Calculated properties

Q: What does harmonic transition-state theory on optB88-vdW//rev-vdW-DF2 give for the reaction RhCl(CO)2* → RhCl(CO)* + CO* on Al/Rh-terminated RhAl(110) precovered with 5.9 CH3 per nm² (1.01 nm² cell) (remark: the same calculation in rev-vdW-DF2 missed its lab check on clean surfaces' barriers; any barrier to entering the layer is left out; may be too fast, as any rise to the separated fragments isn't counted)?
A: The log10 of the probability of reaction per impinging gas molecule at 300 °C, provided the layer does not block it is 0.0.

Q: What does r2SCAN+rVV10 give for the reaction Ga(Me2amd)* + F* + H(Me2amd)(g) → Ga(Me2amd)2* + HF(g) (Me2amd = N,N'-dimethylacetamidinate) at a top Ga atom (originally bonded to 6 F) on GaF3(01-12) surface at a six-coordinate site (surface area of 2.01 nm² per cell) (remark: not checked against measurements; a state may be metastable)?
A: The reaction energy ΔE for taking up the ligand is 0.40 eV.

Task: estimate the r2SCAN with HSE06 band edges result for a gadolinium dopant on a germanium site in α-quartz GeO2 [P3121] (each chemical potential set to the energy per atom of the pure element) (remark: not converged with the cell's size; the guest's 4f shell is frozen; not checked against measurements).
Answer: defect formation enthalpy with the Fermi energy at midgap -1.93 eV and energetically most favorable charge state, Fermi level halfway between VBM and CBM -1 e

Q: What does HSE06 on r2SCAN geometries give for an O atom (bonded to 4 In; 2.98 Å from the defect) at interstitial H (charge +1; as a hydroxyl; nearest metals Ga at 2.5 Å, In at 2.6 Å, In at 2.9 Å, In at 3.0 Å and In at 3.1 Å) in amorphous In-Ga mixed oxide with a molar In-to-Ga ratio of 3:1 (remark: such values missed their lab check; a learned potential made the glass)?
A: The C_Q(¹⁷O) is -2.23 MHz.

Task: estimate the r2SCAN ΔSCF on r2SCAN+rVV10 geometries result for a surface Al atom (bonded to H and 3 N; 0.1 Å above the adsorbate-free surface's top heavy atom; one of 2 alike) beside reacted trisilylamine (split into H7NSi3 (on N) and 2 × H (on Al)) on bare AlN(10-10) (coverage 1.08 per nm²) (remark: its lab check passed, but had no case like this; other products may be lower).
Answer: Al 2p3/2 chemical shift referenced to the substrate's own Al 2p3/2 line 0.37 eV, initial-state term of ΔEB(Al 2p3/2) relative to the substrate line 0.21 eV and final-state relaxation term in BE(Al 2p3/2) − BE(substrate Al 2p3/2) 0.16 eV

Q: What does HSE06 on r2SCAN geometries give for Cd-doped 4H-SiC (P6₃mc, 1.56% of C sites substituted, 7.6×10²⁰ cm⁻³) (neutral dopant in a periodic supercell, hexagonal site with 4 Si neighbors, undoped r2SCAN lattice parameters, 3m site symmetry, without SOC) (remark: not checked against measurements)?
A: The theoretical mean energy of the second-lowest minority-spin Cd p level in the gap (above the valence band edge) is 3.11 eV, the theoretical bottom of the second-lowest minority-spin Cd p level in the gap (above the valence band edge) is 3.07 eV, the theoretical top of the second-lowest minority-spin Cd p level in the gap (above the valence band edge) is 3.18 eV, the filling of the second-lowest minority-spin Cd p level in the gap is 0.0 % and the share on Cd of the second-lowest minority-spin Cd p level in the gap is 27 %.

Q: What does PW6B95-D3(BJ)//ωB97X-D3(BJ) give for the gas-phase reaction BCl3 + (CH3)3CNH2 → BCl2NHC(CH3)3 + HCl (remark: the same calculation in ωB97M-V missed its lab check on activation energies)?
A: The ΔH‡ (298 K, singlet path, vs. separated reactants) is 6.0 kJ mol⁻¹.

Task: estimate the r2SCAN+rVV10 result for the reaction In-O-H* + SiCl4 → In-O-SiCl3* + HCl (next cycle's ligand exchange; following O-H* + InMe3 → O-InMe2* + CH4 and then O-InMe2* + H2O → O-InMe(OH)* + CH4 and then O-InMe(OH)* + H2O → O-In(OH)2* + CH4; the grafted In is bonded to one O and one OH of the surface) on α-cristobalite SiO2(101) with 4.9 single silanols per nm² (1.63 nm² cell) (remark: the starting surface has a lower form).
Answer: ZPE correction to the pre-reaction adsorption energy 0.02 eV

Q: What does r2SCAN+rVV10//rev-vdW-DF2 give for the reaction Ru(EtCp)* → Ru* + (EtCp)* on Al/Ru-terminated RuAl(110) (remark: this method puts whole depositions too far uphill; the slab's lower magnetic state isn't used)?
A: The surface reaction energy ΔE, each adsorbate in its own cell is 0.97 eV.

Q: What does PBE0-D3(BJ)/SMD//B3LYP-D4 give for the SiF3-CF3 cluster (modelling a low-k film, as deposited or after a plasma) undergoing Si-C bond cleavage by HF in water (3 additional explicit water molecules, 1 M etchant, associative mechanism) (remark: this method missed its lab check; no saddle was found, so a constrained structure stands in for it; in ωB97M-V/SMD it lies below a neighboring minimum, so is no barrier from that side)?
A: The Gibbs free energy of the first transition state (Si-F bond formation and 2 H transfers) relative to the separated reactants at 25 °C is 32.2 kJ mol⁻¹.

Task: estimate the PBEsol on HSE06 geometries result for an O vacancy with added H (charge +1; 1.0 Å into the amorphous InGaZnO4 from the interface; nearest its centre are H at 0.0 Å, In at 1.9 Å and In at 2.1 Å) in a stack of a-SiO2/a-InGaZnO4 stack (model 2) (remark: atoms' shifts narrowly missed their lab check; one small model of the interface; includes a wider rearrangement of the stack).
Answer: initial-state contribution to the defect-induced O 1s binding-energy shift of an atom 3.4 Å from the defect's center 0.98 eV, initial-state contribution to the defect-induced Ga 2p binding-energy shift of an atom 3.5 Å from the defect's center 0.29 eV, initial-state contribution to the defect-induced Zn 2p binding-energy shift of an atom 3.5 Å from the defect's center 0.24 eV and initial-state contribution to the defect-induced O 1s binding-energy shift of an atom 3.6 Å from the defect's center 1.91 eV

Task: estimate the PW6B95-D3(BJ)//ωB97X-D3(BJ) result for the gas-phase ligand-exchange reaction MoO2I2 + TiCl4 → MoO2ClI + TiCl3I (remark: not checked against measurements).
Answer: enthalpy of reaction at 298 K 11.5 kJ mol⁻¹

Q: What does DFT-r2SCAN give for the magnesium-nitrogen pair (Mg_Hf–N_O) in polar orthorhombic HfO2 [Pca21] (charge +3, at a 3-fold site of O, C1 symmetry, local vibrational mode: the 3rd highest of 3)?
A: The normalized kinetic energy distribution (KED) weight in the mode for a neighboring O atom 1.26 Å away from the defect's N is 0.43, the normalized kinetic energy distribution (KED) weight in the mode for a neighboring O atom 1.27 Å away from the defect's N is 0.40 and the fraction of the mode's kinetic energy localized on the defect's N atom is 0.16.

Task: estimate the PBE0-D3(BJ)/SMD//B3LYP-D4 result for the aqueous cleavage of the Si-N bond of Si(NH2)(OH)2-NH2 (a cluster model of silicon nitride) by HF with HCl (3 further explicit waters, etchant at 1 mol/L, its parts already together, associative path) (remark: this method missed its lab check; ωB97M-V's Si-N barriers are far below those from measured etch rates).
Answer: ΔG‡(25 °C, largest rise from reactants or any earlier minimum) 41.0 kJ mol⁻¹ and log10 of the reaction rate per bond in 1/s from the Eyring equation at 25 °C with the preassociated etchant complex at 1 M 5.6

Task: estimate the TASK on r2SCAN geometries result for monoclinic β-Ga2O3 (C2/m) with 1.67% of the Ga atoms replaced by P (6.3×10²⁰ cm⁻³) (ordered array of neutral impurities, 4 nearest-neighbor O, pure host's r2SCAN lattice, local symmetry Cs, spin-orbit coupling neglected) (remark: not checked against measurements).
Answer: EF relative to the CB edge (undoped host, equal number of excess electrons, jellium countercharge) 1.142 eV

Task: estimate the PBEsol on r2SCAN geometries result for aluminum interstitial in amorphous TaN (largest interstitial voids as initial sites, relaxed, arithmetic mean over sites) (remark: not checked against measurements; a learned potential made the glass; an estimate, as the glass settled further at some sites).
Answer: insertion energy relative to bulk Al 0.31 eV

Q: What does r2SCAN ΔSCF on r2SCAN+rVV10 geometries give for a surface O atom (bonded to 2 Zn, and to Sn of the adsorbate; 0.2 Å above the adsorbate-free surface's top heavy atom) beside the adsorbed product of the step O-H* + Sn(iPr)(NMe2)3 → O-Sn(iPr)(NMe2)2* + HNMe2 on hydroxyl-covered wurtzite-type ZnO(0001) bearing 5.6 bridge-bonded OH groups per square nanometer (adsorbed at a surface density of 0.92 × 10¹⁴ per cm²) (remark: its lab check passed, but had no case like this; the slab has an unscreened polarization field; the slab's own field lowers the top's lines by roughly 0.2 eV against the substrate's; the product may have lower forms)?
A: The O 1s BE (vs. E_vac of the adsorbate-free surface, one-point calibration to experiment) is 532.28 eV, the O 1s chemical shift referenced to the substrate's own O 1s line is -1.00 eV and the initial-state term of ΔEB(O 1s) relative to the substrate line is -0.96 eV.

Q: What does r2SCAN+rVV10 give for one HF molecule in amorphous-phase GeSe2 (transition state with closest guest–host pair H···Se at 2.14 Å, in one cell's bottleneck centred 2.61 Å from the nearest atom of the glass without the guest) (remark: a learned potential made the glass)?
A: The Bader charge q_mol of the molecule is -0.10 e, the length of the intramolecular bond (r_intra) is 0.961 Å, the maximum atomic displacement of the glass is 0.62 Å and the glass deformation energy E_def is 0.21 eV.

Task: estimate the r2SCAN+rVV10 result for a C atom (in C8H10O2Ru; bonded to 3 H and C; one of 2 alike) of the adsorbed product of the step Ru(dmbd)(CO)3 → Ru(dmbd)(CO)2* + CO* (dmbd = 2,3-dimethylbutadiene) on (111) surface of platinum with 25% of its fcc hollows occupied by oxygen in a 2×2 superstructure (adsorbed at a surface density of 0.94 × 10¹⁴ per cm²) (remark: the program warned about the relaxation's electronic state; the product may have lower forms).
Answer: C-H bond length (min) 1.09 Å, maximum C–H bond length 1.10 Å, C-C bond distance 1.49 Å and height along the surface normal, measured from the adsorbate-free slab's topmost heavy atom 2.5 Å

Q: What does r2SCAN+rVV10 give for an m-Hf0.5Zr0.5O2 (111) slab in vacuum (P21/c, 5 cation layers) (alternating Hf/Zr layers, 1 × (3 O → 2 N) substitution per face per 49 Å² cell) (remark: not checked against measurements)?
A: The average bond length of 4-fold coordinated O at the surface with the lower vacuum level is 2.22 Å and the average Bader charge of O bonded to 4 cations at the surface with the lower vacuum level is -1.37 e.

Q: What does DFT-r2SCAN give for an In atom (bonded to 5 O at 2.05 to 2.22 Å) in amorphous In-Zn oxide (In:Zn = 2:1) (defect-free, quenched sample 8) (remark: such values missed their lab check, which had only other elements; a learned potential made the glass)?
A: The nuclear quadrupole interaction constant C_Q(¹¹⁵In) is 255 MHz and the EFG tensor asymmetry is 0.52.

Task: estimate the DFT-HSE06 result for vanadium (V, which isn't a vacancy) on Si's site next to a vacancy of C in 4H-SiC [P63mc] (in its lowest form at each charge) (remark: the spin is unsure; not checked against measurements).
Answer: relaxation volume ΔV_rel of the 0 charge state -0.8 Å^3, strain derivative of the formation energy in charge state 0 under tensile biaxial strain in the (001) plane -79 meV/%, strain derivative of the defect formation energy for uniaxial stress along [100] (tensile strain positive), charge state 0, minimum over defect orientations -65 meV/% and dE_f/dε for uniaxial stress ∥ [100] (ε > 0 in tension, q = 0, max. over orientations) 37 meV/%

Q: What does DFT-r2SCAN give for an O-vacancy defect near the HfO2(100) (orthorhombic)/SiO2 (amorphous) interface (5.8 Å into the orthorhombic HfO2 from interface 1, total charge +1, reaction: H in the O vacancy → the vacancy + H on a nearby anion) (remark: one path at one site in one model; the end is hardly a minimum; not checked against measurements)?
A: The reverse energy barrier is 0.02 eV and the reaction energy is 2.93 eV.

Task: estimate the r2SCAN+rVV10 result for rs-AlN with 12.5 cation% Be and 12.5 cation% Sn (zero stress, one Al36Be6Sn6N48 special quasirandom structure (SQS)) (remark: not checked against measurements).
Answer: lattice constant a 4.115 Å

Task: estimate the r2SCAN with a full core hole result for an O atom (neighbours Ga at 1.84 Å (which has 5 O), Ga at 1.93 Å (5 O), Ga at 2.07 Å (5 O)) in amorphous In-Ga mixed oxide with a molar In-to-Ga ratio of 1:2 (pristine structure from quench run 1, 1 eV line broadening, absolute energy scale set by the measured peak of ZnO) (remark: not checked against measurements; a learned potential made the glass).
Answer: maximum cross-section σ_max of the 1st of 3 O K-edge absorption peaks 0.99 Mb, O K-edge absorption cross section at the 2nd of 3 peaks 1.08 Mb and σ_abs at the 3rd of 3 O K-edge peaks 0.38 Mb

Task: estimate the DFT-r2SCAN result for TaN [P-62m] (ε structure, uniaxial tensile stress in the [0001] direction).
Answer: true tensile stress σ at ε = 1% 6.00 GPa, true tensile stress σ at ε = 2.5% 14.5 GPa, true tensile stress σ at ε = 5% 26.9 GPa, true tensile stress σ at ε = 7.5% 36.9 GPa, true tensile stress σ at ε = 10% 45.2 GPa and true tensile stress σ at ε = 12.5% 51.9 GPa

Q: What does PBE0-D3(BJ)/SMD//B3LYP-D4 with 12 explicit outer waters give for the aqueous equilibrium [As(C3H3O4)(OH)2] ⇌ [As(C3H2O4)(OH)2]⁻ + H⁺ (ligand, in any protonation state: malonate) (remark: the same calculation in ωB97M-V/SMD missed its lab check; the method's mean absolute error on like measurements is 2.2 log units)?
A: The pKa value at 25 °C is 0.9.

Task: estimate the LC-ωPBE result for a Si dangling bond (backed by three Si, a centre of the Pb family) near the interface of Si(110) with a SiO2 interlayer beneath HfO2 (0.8 Å into the Si from interface 4, the lower (110) face of Si against SiO2, total charge 0, reaction: Si• + H2 → Si-H + H) (remark: one path at one site in one model; the same calculation in HSE06 missed its lab check).
Answer: ΔE_rxn (separated reactants → separated products) 1.04 eV

Q: What does rev-vdW-DF2 give for an ordered monolayer of the amine C12H27N (R-NH2 → RNH2*, R = dodecyl) on clean tantalum (110) surface (areal density 4.35 nm⁻², 1-molecule supercell)?
A: The count of tail torsion angles in the gauche state is 0 per cell, the mean number of surface anchoring bonds is 1 per molecule and the N–Ta adsorption bond length (N of the molecule, Ta of the surface) is 2.34 Å.

Q: What does rev-vdW-DF2//r2SCAN+rVV10 give for the etch step (*Ge)(*Si)(*SiH)GeH + H(g) → (*Ge)(*SiH)GeH2 + *Si• (H• breaking the Ge-Si back bond, from the Ge side) on (2×1)-reconstructed Si0.5Ge0.5(100) surface with each dimer atom terminated by one hydrogen atom (at a site with one Ge that starts bonded to H at 1.54, Si at 2.40, Si at 2.46 and Ge at 2.44 Å, whose 2.40 Å bond breaks, 1.22 nm² cell) (remark: not checked against measurements; one random arrangement of the alloy)?
A: The product energy relative to the separated reactants is -1.00 eV.

Q: What does DFT-r2SCAN give for an O atom (bonded to 2 Ga and 1 Zn; 3.07 Å from the defect) at an O vacancy holding one H (charge +1; as H on metal; the missing O was bonded to 3 Ga; nearest metals Ga at 1.6 Å, Ga at 2.2 Å, Ga at 2.7 Å, Zn at 3.2 Å and Ga at 3.5 Å) in amorphous Ga-Zn oxide (Ga:Zn = 2:1) (remark: not checked against measurements; a learned potential made the glass; without the cell's charged background, about 0.2 eV higher per unit of positive charge; with the core hole its sign may differ)?
A: The initial-state contribution to the O 1s binding energy shift from the average over O atoms in the defect-free film is 0.13 eV and the defect-induced initial-state shift in the O 1s binding energy of the same atom is 0.02 eV.

Task: estimate the DFT-PBEsol result for tetragonal P42/nmc ZrO2 with Al substituting 12.5% of the cation sites and charge-compensating vacancies on 3.12% of the O sites (epitaxially strained to the (111) plane of the polar phase at -2% biaxial strain, in its own lowest-energy orientation, single Zr28Al4O62 SQS) (remark: not checked against measurements; the tetragonal cell is distorted, and is tetragonal only on average).
Answer: shortest axis of the pseudocubic unit cell 5.030 Å, intermediate-length cell edge in the pseudocubic setting 5.066 Å and longest pseudocubic lattice constant 5.134 Å